Computed values

We ran r2SCAN on a Ni interstitial (Niᵢ) in wurtzite aluminum nitride (q = +1, 1 unpaired spin) and found that its distance between Ni and its 2 nearest N neighbours is 1.97 Å, its Ni–N bond-stretching force constant (2 nearest N neighbours) is 8.7 eV/Å², its distance between Ni and its 3rd closest N neighbor is 1.99 Å, its Ni–N bond-stretching force constant k (3rd closest N atom) is 8.5 eV/Å², its distance between Ni and its 3 nearest Al neighbours is 2.28 Å and its Ni–Al bond-stretching force constant (3 nearest Al neighbours) is 7.2 eV/Å².